{"formula": "bare Mo(110)", "case": "reaction [C4H7O]* + Mo(PhEt)2 → [C4H7O]Mo(PhEt)* + PhEt (Mo(PhEt)2 = bis(ethylbenzene)molybdenum) at a full inhibitor layer of butanal (bound by butanal → C4H7O* + ½ H2; 5.9 per nm²), 1.54 nm² cell", "xc": "rev-vdW-DF2//r²SCAN+rVV10", "remark": "not checked against measurements; a product has no bond to the surface, and might desorb; the separated products may be too high", "overall energy change of reaction from isolated reactants to isolated products [eV]": 1.99}